Simulation summary

Task: estimate the r2SCAN on HSE06 geometries result for the complex formed by a missing N atom and Hf replacing Al (v(N)–Hf(Al)) in AlN (aluminum nitride) (charge 0, spin 1, about Cs symmetry, nucleus: Al with 4 N at 1.89 to 1.93 Å, 4.82 Å from the atom with the most spin).
Answer: ²⁷Al quadrupolar coupling constant 3.89 MHz and site spin magnetisation (Voronoi-cell integration) 0.008 electrons

Task: estimate the HSE06 result for the complex formed by Y replacing Al and Cl replacing O (Y(Al)–Cl(O)) in alpha-Al2O3 (charge +2, spin 1/2, about C1 symmetry, nucleus: Al with 6 O at 1.84 to 1.96 Å, 1.93 Å from the atom with the most spin).
Answer: ²⁷Al quadrupolar coupling constant 3.28 MHz, ηQ 0.76, site spin magnetisation (Voronoi-cell integration) -0.002 electrons, local s-channel spin population (PAW-sphere projection) -0.002 electrons, l = 1 component of the spin population in the atom's PAW sphere -0.002 electrons and integrated d spin density inside the atomic PAW sphere 0.001 electrons